Computed values

low-density amorphous InGaZnO4 (5.24 g/cm³), O atom (bonded to 1 In, 2 Ga and 1 Zn; 3.50 Å from the defect) at an O vacancy holding one H (charge +1; as H on metal; the missing O was bonded to 2 In and 1 Zn; nearest metals In at 2.0 Å, In at 2.1 Å, Zn at 2.2 Å, Zn at 3.1 Å and Ga at 3.2 Å) / HSE06 on r2SCAN geometries (remark: such values missed their lab check; a learned potential made the glass) / C_Q (e²qQ/h) of ¹⁷O: 4.86 MHz